DFT results

Compound  Theory  Remark  Result
dissociation of adsorbed Mo(C2H5)Cl3 into adsorbed Mo(C2H4)Cl3 and H on Mo(110)  harmonic transition-state theory on RPBE//rev-vdW-DF2  -  log10 of the reverse reaction rate per site in s⁻¹ at unit coverages and 300 °C 1.9
TiSi2(131) surface step SiI4(ad) → SiI3(ad) + I(ad) (Strukturbericht C54, Si/Ti-terminated, cell edges a < b < c)  harmonic transition-state theory on optB88-vdW//rev-vdW-DF2  the same calculation in rev-vdW-DF2 missed its lab check on barriers; it probably has a faster way to split; no saddle, as the path falls straight to the products; a reactant or product has no intact minimum  log10 of the reverse reaction rate per site in s⁻¹ at unit coverages and 300 °C 1.1
the reaction NbCl2* → NbCl* + Cl* on Si-terminated NbSi2(10-12)  harmonic transition-state theory on r2SCAN+rVV10//rev-vdW-DF2  the same calculation in rev-vdW-DF2 missed its lab check on barriers; the saddle has no imaginary mode on a rigid slab  log10 of the reverse reaction rate per site in s⁻¹ at unit coverages and 300 °C 8.1
Al(CH2CHCH2)(CH3)2(ads) → Al(CH2CHCH2)(CH3)(ads) + CH3(ads) on mixed-terminated (Al/Co) CoAl(110)  harmonic transition-state theory on RPBE//rev-vdW-DF2  the path may not begin at the reactant's pose  log10 of the reverse reaction rate per site in s⁻¹ at unit coverages and 300 °C 5.1; log10 of the reactive sticking coefficient at 300 °C -0.5
surface decomposition of SiClI* to SiCl* + I* on the Si termination of TaSi2(10-12)  harmonic transition-state theory on rev-vdW-DF2  this method missed its lab check on barriers; the surface itself rearranges  log10 of the reverse reaction rate per site in s⁻¹ at unit coverages and 300 °C 4.5
splitting of surface-bound SiH2OCH(CH2N(CH3)2)(CH3) into surface-bound SiHOCH(CH2N(CH3)2)(CH3) and one hydrogen adatom on the NiSi(111) face terminated by both nickel and silicon  harmonic transition-state theory on rev-vdW-DF2  this method missed its lab check on barriers; the surface itself rearranges; the barrier may be too low, as DFT didn't follow the whole path  log10 of the reverse reaction rate per site in s⁻¹ at unit coverages and 300 °C 7.1
Mo(HF)NF2* dissociation to MoNF2* + HF* on β-Mo2N(001) (Mo/N termination)  harmonic transition-state theory on r2SCAN+rVV10//rev-vdW-DF2  the same calculation in rev-vdW-DF2 missed its lab check on barriers; a lower minimum than the products' lies just after the saddle  log10 of the reverse reaction rate per site in s⁻¹ at unit coverages and 300 °C 10.5
the reaction CH3CH2CH2CH3* → CH3CH2CH2CH2* + H* on Ru(0001)  harmonic transition-state theory on RPBE//rev-vdW-DF2  -  log10 of the reverse reaction rate per site in s⁻¹ at unit coverages and 300 °C 6.8; log10 of the reactive sticking coefficient at 300 °C -13.7